DFT results

| Compound | Case | Method | Remark | Result |
|---|---|---|---|---|
| amorphous Al2O3 surface with OH at an areal density of 7.2 nm⁻² | Mo atom (bonded to 6 F, and to O of the surface) of intact adsorbed MoF6, adsorbate coverage of 0.90 per nm² | r2SCAN+rVV10 | one small patch, and a learned potential made the glass; the surface is metastable, as it has a lower form; includes a rearrangement of the slab; at best metastable, as a reacted form is lower; a bond of the surface opens | shortest Mo–F bond length 1.85 angstrom; longest Mo–F bond length 2.12 angstrom; adsorbate–substrate bond distance d(Mo–O) 1.84 angstrom; z coordinate relative to the highest non-hydrogen atom of the slab without adsorbate -0.3 angstrom |
| clean C54 TiSi2(001) surface | Mo atom (bonded to 6 F, and to 2 Si of the surface) of intact adsorbed MoF6, adsorbate coverage of 0.64 per nm² | r2SCAN+rVV10 | the thin slab distorts; the surface is metastable, as it has a lower form; partly dissociated, with a bond stretched by over 18%; at best metastable, as a reacted form is lower; a bond of the surface opens | shortest Mo–F bond length 1.86 angstrom; longest Mo–F bond length 2.25 angstrom; shortest adsorbate–surface Mo–Si distance 2.49 angstrom; max. Mo-Si bond length (adsorbate-substrate) 2.89 angstrom; z coordinate relative to the highest non-hydrogen atom of the slab without adsorbate 1.7 angstrom |
| Mo(110), with half a layer of O in threefold hollows (2×1) | Mo atom (bonded to 6 F) of intact adsorbed MoF6, coverage 0.89 per nm² | r2SCAN+rVV10 | partly dissociated, with a bond stretched by over 18%; at best metastable, as a reacted form is lower; a bond of the surface opens | shortest Mo–F bond length 1.83 angstrom; longest Mo–F bond length 2.18 angstrom; z coordinate relative to the highest non-hydrogen atom of the slab without adsorbate 2.3 angstrom |
| amorphous InGaZnO4 with 6.9 OH per nm² | Mo atom (in F6Mo; bonded to 6 F, and to O of the surface) of reacted MoF6 (turned into F6MoO (with O from the slab, on In and Zn)), coverage 0.86 per nm² | r2SCAN+rVV10 | one small patch, and a learned potential made the glass; the surface is metastable, as it has a lower form; other products may be lower | shortest Mo–F bond length 1.85 angstrom; longest Mo–F bond length 2.07 angstrom; adsorbate–substrate bond distance d(Mo–O) 1.66 angstrom; z coordinate relative to the highest non-hydrogen atom of the slab without adsorbate 1.2 angstrom |